lanthanum platinum oxide (LaPtO4) in P-1, No. 2; DFT-r2SCAN; G_VRH 32.65 GPa; aggregate Young's modulus Y (VRH) 87.98 GPa; VRH Poisson's ratio 0.347; longitudinal acoustic velocity (polycrystalline average) 4.272 km/s; v_t (polycrystal) 2.066 km/s; Debye temperature from elastic constants 284.2 K
Ta2Ag in P4/nmm; MACE-MPA-0 (machine-learned potential); formation energy 0.14 eV per atom
AuF6O2 in P-1, No. 2, at a pressure of 2 GPa; r²SCAN+D3(BJ); distance from oxygen to the furthest atom in its first coordination sphere 1.134 Å; dilatation ΔV/V -7.671 %
Ag2GeHgTe4 in I-42m, No. 121; optPBE-vdW; mean atomic volume 33.8 Å³/atom